{"formula": "Rb₈Sb₂S", "sg": "Immm", "xc": "r2SCAN+rVV10", "average Bader charge of Rb [e]": 0.70, "average Bader charge of Sb [e]": -2.00, "average Bader charge of S [e]": -1.57}
{"formula": "Gd₂RbCsTe₄", "sg": "P-6m2", "xc": "r2SCAN+rVV10", "dNN(Gd–Te) [Å]": 3.13, "dNN(Rb–Te) [Å]": 3.62, "dNN(Cs–Te) [Å]": 3.77}
{"formula": "TiZr₃N", "sg": "Pm-3m", "xc": "r2SCAN meta-GGA", "elastic constant C11 [GPa]": 230, "elastic constant C12 [GPa]": 95.8, "elastic constant C44 [GPa]": 88.6}
{"formula": "AuAg₂PdBa₆", "sg": "P2₁/c", "xc": "r2SCAN meta-GGA", "Au 5d electron count per atom (filled states)": 9.8, "normalized first moment of the occupied Au 5d projected density of states about EF [eV]": -4.88}
{"formula": "CuIrSr₂C", "sg": "P4/mmm", "xc": "r2SCAN meta-GGA", "Vzz(Sr) [×10²¹ V/m²]": -13.6, "asymmetry parameter of the electric field gradient at Sr": 0.21, "Sr quadrupolar coupling constant CQ (absolute value) [MHz]": 100, "Sr NQR frequency ν_NQR (highest line) [MHz]": 16.7, "Vzz(C) [×10²¹ V/m²]": -5.77, "asymmetry parameter of the electric field gradient at C": 0.00}
{"formula": "InTmBa₂Se₅", "sg": "Cmc2₁", "xc": "r2SCAN+rVV10 shifted to the HSE06 gap", "n (E ∥ a, λ = 589 nm)": 2.73, "b-axis refractive index at 589 nm": 2.67, "index of refraction along c at a wavelength of 589 nm": 2.71}
{"formula": "Sc₄SbN₂S", "sg": "P-6m2", "xc": "r2SCAN meta-GGA", "dNN(Sc–N) [Å]": 2.26, "dNN(Sc–S) [Å]": 2.61, "dNN(Sc–Sb) [Å]": 3.02}
{"formula": "ZrEuF₇", "sg": "P2₁", "xc": "r2SCAN meta-GGA", "average Bader charge of Eu [e]": 2.38, "average Bader charge of Zr [e]": 2.91, "average Bader charge of F [e]": -0.76}
{"formula": "CdSr₂SbP", "sg": "Cmc2₁", "xc": "r2SCAN+rVV10", "Vzz(P) [×10²¹ V/m²]": -5.88, "asymmetry parameter of the electric field gradient at P": 0.69}
{"formula": "CdRa₃Ge₂O₈", "sg": "P-3m1", "xc": "r2SCAN meta-GGA", "heat of formation [eV/atom]": -2.36}
{"formula": "Mg₇La", "sg": "P-6m2", "xc": "r2SCAN meta-GGA", "bare plasma frequency ωpl [eV]": 3.62, "root-mean-square Fermi velocity [×10⁵ m/s]": 4.36, "bulk resistivity × electron mean free path [×10⁻¹⁶ Ω m²]": 18.8, "lowest plasma frequency ωp [eV]": 3.29, "largest intraband plasma frequency [eV]": 3.78, "resistivity scaling figure of merit ρλ for the best axis [×10⁻¹⁶ Ω m²]": 17.6}
{"formula": "antimonselite (antimony selenide)", "xc": "r2SCAN+rVV10", "elastic constant C11 [GPa]": 27.2, "elastic constant C12 [GPa]": 16.9, "elastic constant C13 [GPa]": 8.6, "elastic constant C22 [GPa]": 81.5, "elastic constant C23 [GPa]": 17.5, "elastic constant C33 [GPa]": 18.8}
{"formula": "AgKO₂", "sg": "Pmmm", "xc": "HSE06 hybrid DFT", "theoretical smallest valence-to-conduction band separation at the same k-point [eV]": 2.75, "theoretical band gap in the presence of spin-orbit coupling [eV]": 2.27}
{"formula": "CdCu₂Nd₂", "sg": "P4/mbm", "xc": "r2SCAN meta-GGA", "free-carrier plasma energy without interband screening [eV]": 3.76, "smallest principal Drude plasma energy ħω_p [eV]": 3.67, "lowest volume plasmon energy Ep [eV]": 11.96, "plasmonic quality factor −ε1/ε2 at 633 nm": 0.30, "opaque-surface solar absorptance α_sol [%]": 39, "fraction of daylight transmitted by a 10-nm-thick film [%]": 35}
{"formula": "HfPtCu", "sg": "I4mm", "xc": "r2SCAN meta-GGA", "reflectivity for light of wavelength 450 nm [%]": 42, "reflectivity for light of wavelength 550 nm [%]": 42, "reflectivity for light of wavelength 633 nm [%]": 41, "reflectivity for light of wavelength 650 nm [%]": 41}
{"formula": "Sn₂AgTe₄", "sg": "R-3m", "xc": "r2SCAN+rVV10", "interband part of Im ε(ω) at a photon energy of 3 eV": 20, "interband part of Im ε(ω) at a photon energy of 5 eV": 5.1}
{"formula": "Ca₃Sr₈", "sg": "C2/m", "xc": "r2SCAN meta-GGA", "theoretical energy gap [eV]": 0.00}
{"formula": "WPd6Pt2", "sg": "C2/m", "xc": "r2SCAN meta-GGA", "ρ × λ (worst axis) [×10⁻¹⁶ Ω m²]": 18.5}
{"formula": "LiMnAsO4", "sg": "Pnma", "xc": "r2SCAN+U", "Mn quadrupolar coupling constant CQ (absolute value) [MHz]": 25.2, "Mn NQR frequency ν_NQR (highest line) [MHz]": 7.43, "Vzz(As) [×10²¹ V/m²]": -3.68, "asymmetry parameter of the electric field gradient at As": 0.52, "As quadrupolar coupling constant CQ (absolute value) [MHz]": 27.7, "As NQR frequency ν_NQR (highest line) [MHz]": 14.5}
{"formula": "Pt₂LaGeSi", "sg": "P4/nmm", "xc": "r2SCAN meta-GGA", "volume per atom [Å³ per atom]": 18.9}
{"formula": "SnGa₃Pd₄Sr₂", "sg": "P-4m2", "xc": "r2SCAN meta-GGA", "lightness in the CIE L*a*b* color space": 87, "redness (a*)": -2, "CIELAB b*": 14, "CIELAB chroma C*": 14}
{"formula": "WP₂O₇", "sg": "Pa-3", "xc": "r2SCAN+U", "average volume of tungsten atoms by Bader partitioning [Å^3]": 11.2, "average volume of phosphorus atoms by Bader partitioning [Å^3]": 2.7, "average volume of oxygen atoms by Bader partitioning [Å^3]": 17.0}
{"formula": "Sr2Cu2Ga", "sg": "Immm", "xc": "r2SCAN meta-GGA", "ρ × λ (worst axis) [×10⁻¹⁶ Ω m²]": 46.4}
{"formula": "Pd2AuZn4", "sg": "I4/mmm", "xc": "r2SCAN meta-GGA", "dNN(Au–Zn) [Å]": 2.62, "dNN(Pd–Zn) [Å]": 2.62}
{"formula": "YAu2Ga", "sg": "R-3m", "xc": "r2SCAN meta-GGA", "average volume of yttrium atoms by Bader partitioning [Å^3]": 14.5, "average volume of gold atoms by Bader partitioning [Å^3]": 24.9, "average volume of gallium atoms by Bader partitioning [Å^3]": 16.1}
{"formula": "Li6Pd2O7", "sg": "P-1", "xc": "r2SCAN meta-GGA", "electron DOS mass mde [mₑ]": 7.1, "electron effective density of states (Nc) at 300 K [per cm³]": 4.8e+20, "energy separation to the next conduction band [eV]": 0.64, "effective mass (holes) [mₑ]": 2.8, "density of states effective mass of holes [mₑ]": 3.0, "effective density of states in the valence band at 300 K [per cm³]": 1.3e+20}
{"formula": "CaGdO2", "sg": "R-3m", "xc": "r2SCAN meta-GGA", "Gd 5d electron count per atom (filled states)": 1.7, "normalized first moment of the occupied Gd 5d projected density of states about EF [eV]": -3.89, "Gd 4f electron count per atom (filled states)": 7.1, "normalized first moment of the occupied Gd 4f projected density of states about EF [eV]": -5.76, "O 2p electron count per atom (filled states)": 5.1, "normalized first moment of the occupied O 2p projected density of states about EF [eV]": -5.85}
{"formula": "Rb2WSe4", "sg": "Pnma", "xc": "r2SCAN+rVV10", "hole effective mass along b [mₑ]": 0.60, "mh* (∥ c) [mₑ]": 2.1, "hole effective mass along the a axis [mₑ]": 4.1}
{"formula": "η-Zn₃Ti₃O", "xc": "r2SCAN meta-GGA", "remark": "metallic, and in good metals electrons carry most of the heat", "electronic contribution to the thermal conductivity at 300 K (Wiedemann–Franz law) [W m⁻¹ K⁻¹]": 6.1, "bulk-to-shear modulus ratio": 1.55, "longitudinal sound velocity [km s⁻¹]": 6.57, "S-wave velocity VS [km s⁻¹]": 3.87, "Debye-averaged speed of sound [km s⁻¹]": 4.29, "Debye temp. [K]": 540, "minimal lattice thermal conductivity (k_min) [W m⁻¹ K⁻¹]": 1.4}
{"formula": "Ir3PtGe6", "sg": "R3", "xc": "r2SCAN meta-GGA", "heat of formation [eV/atom]": -0.25}
{"formula": "Hf2TiNi2Pd2As4", "sg": "Pm", "xc": "r2SCAN meta-GGA", "Hf 5d contribution to N(EF) in states per eV per Hf atom": 0.18, "Ti 3d contribution to N(EF) in states per eV per Ti atom": 0.37, "Ni 3d contribution to N(EF) in states per eV per Ni atom": 0.16, "Pd 4d contribution to N(EF) in states per eV per Pd atom": 0.072, "As 4s contribution to N(EF) in states per eV per As atom": 0.005, "As 4p contribution to N(EF) in states per eV per As atom": 0.069}
{"formula": "AuBi₂Se₂", "sg": "P2₁/m", "xc": "r2SCAN+rVV10", "interband part of Im ε(ω) at a photon energy of 0.5 eV": 13, "interband part of Im ε(ω) at a photon energy of 0.75 eV": 8.9, "interband part of Im ε(ω) at a photon energy of 1 eV": 11, "interband part of Im ε(ω) at a photon energy of 1.25 eV": 17, "interband part of Im ε(ω) at a photon energy of 1.5 eV": 28, "interband part of Im ε(ω) at a photon energy of 2 eV": 23}